First-principles data

- Pb2TiTaO6 in P4/mmm: MACE-MPA-0 (machine-learned potential) VRH shear modulus G 70.29 GPa, aggregate Young's modulus Y (VRH) 183.6 GPa, elastic stiffness constant C11 278.3 GPa, elastic stiffness constant C12 112.8 GPa, elastic stiffness constant C13 104.7 GPa, elastic stiffness constant C33 228.8 GPa
- MgZnW2O8 in P2: PET-OMat-S (machine-learned potential) VRH shear modulus G 62.18 GPa, aggregate Young's modulus Y (VRH) 161.9 GPa, Poisson's ratio from the Hill-averaged bulk and shear moduli 0.302, polycrystalline longitudinal sound velocity 5.579 km s⁻¹, polycrystalline transverse sound velocity 2.973 km s⁻¹, Debye characteristic temperature from elastic data 437.9 K
- VNbC2 in P-6m2: MACE-MPA-0 (machine-learned potential) VRH shear modulus G 54.16 GPa, aggregate Young's modulus Y (VRH) 149.5 GPa, elastic stiffness constant C11 248.4 GPa, elastic stiffness constant C12 221.0 GPa, elastic stiffness constant C13 108.1 GPa, elastic stiffness constant C33 518.5 GPa
- antiperovskite Ca3PbO: CHGNet 0.3.0 (machine-learned potential) VRH shear modulus G 19.01 GPa, aggregate Young's modulus Y (VRH) 51.83 GPa, elastic stiffness constant C11 85.32 GPa, elastic stiffness constant C12 51.99 GPa, elastic stiffness constant C44 20.76 GPa, Poisson's ratio from the Hill-averaged bulk and shear moduli 0.363
- TiSiC2 in P3m1, P3m1 order with 38% unlike pairs: MACE-MPA-0 (machine-learned potential) VRH shear modulus G 60.90 GPa, aggregate Young's modulus Y (VRH) 161.9 GPa, highest phonon frequency at q = 0 for the cell used in the calculation 700.2 cm⁻¹, energy relative to the P63mc ordering 13.80 meV/atom, Poisson's ratio from the Hill-averaged bulk and shear moduli 0.329, polycrystalline longitudinal sound velocity 8.264 km s⁻¹
- Sn3C2Ge in Cmc21: PET-MAD-S 1.6 (machine-learned potential) VRH shear modulus G 52.41 GPa, aggregate Young's modulus Y (VRH) 132.4 GPa, Poisson's ratio from the Hill-averaged bulk and shear moduli 0.263, empirically predicted hardness HV 7.914 GPa, polycrystalline longitudinal sound velocity 5.034 km s⁻¹, polycrystalline transverse sound velocity 2.854 km s⁻¹
- TiGeO4 in Cmmm, on the lattice of SnGeO4: DFT-PBE VRH shear modulus G 94.28 GPa, aggregate Young's modulus Y (VRH) 228.7 GPa, Poisson's ratio from the Hill-averaged bulk and shear moduli 0.213, polycrystalline longitudinal sound velocity 7.512 km s⁻¹, polycrystalline transverse sound velocity 4.539 km s⁻¹
- HgZnTe2 in R3m, on the lattice of CdZnTe2: DFT (LDA) (remark: doubtful) VRH shear modulus G 18.04 GPa, aggregate Young's modulus Y (VRH) 48.42 GPa, elastic stiffness constant C11 77.62 GPa, elastic stiffness constant C12 39.33 GPa, elastic stiffness constant C13 34.73 GPa, elastic stiffness constant C33 87.24 GPa
- In2PAs in P3m1: DFT (LDA) (remark: doubtful) VRH shear modulus G 29.01 GPa, aggregate Young's modulus Y (VRH) 75.34 GPa, elastic stiffness constant C11 105.2 GPa, elastic stiffness constant C12 48.61 GPa, elastic stiffness constant C13 33.32 GPa, elastic stiffness constant C33 120.7 GPa
- SrCd2F6 in P-3m1, on the lattice of SrCa2F6: DFT-PBEsol VRH shear modulus G 28.25 GPa, aggregate Young's modulus Y (VRH) 76.46 GPa, elastic stiffness constant C11 118.8 GPa, elastic stiffness constant C12 67.83 GPa, elastic stiffness constant C13 71.59 GPa
- SnGe4SSe4 in C2/m: rev-vdW-DF2 VRH shear modulus G 38.04 GPa, aggregate Young's modulus Y (VRH) 92.77 GPa, Poisson's ratio from the Hill-averaged bulk and shear moduli 0.219, polycrystalline longitudinal sound velocity 4.459 km s⁻¹, polycrystalline transverse sound velocity 2.673 km s⁻¹, Debye characteristic temperature from elastic data 306.9 K
- CoNiSiS4 in Cm: MACE-MPA-0 (machine-learned potential) VRH shear modulus G 33.72 GPa, aggregate Young's modulus Y (VRH) 87.27 GPa
- Cd2Zn3S3Se2 in R3m: Stillinger-Weber (force field) VRH shear modulus G 33.21 GPa, aggregate Young's modulus Y (VRH) 86.59 GPa, elastic stiffness constant C11 123.4 GPa, elastic stiffness constant C12 50.52 GPa, elastic stiffness constant C13 47.71 GPa, elastic stiffness constant C33 122.9 GPa
- SnGeSiO6 in Cc: SevenNet-0 (machine-learned potential) VRH shear modulus G 47.43 GPa, aggregate Young's modulus Y (VRH) 119.1 GPa, Poisson's ratio from the Hill-averaged bulk and shear moduli 0.256, polycrystalline longitudinal sound velocity 5.710 km s⁻¹, polycrystalline transverse sound velocity 3.272 km s⁻¹, Debye characteristic temperature from elastic data 458.6 K
- GeSi3 in P-4m2: vdW-DF-cx VRH shear modulus G 56.80 GPa, aggregate Young's modulus Y (VRH) 138.5 GPa, elastic stiffness constant C11 166.1 GPa, elastic stiffness constant C12 26.86 GPa, elastic stiffness constant C13 53.99 GPa
- LuBiAl2O6 in P4/mmm: SevenNet-0 (machine-learned potential) VRH shear modulus G 108.5 GPa, aggregate Young's modulus Y (VRH) 277.8 GPa, elastic stiffness constant C11 336.6 GPa, elastic stiffness constant C12 155.3 GPa, elastic stiffness constant C13 140.7 GPa, elastic stiffness constant C33 352.8 GPa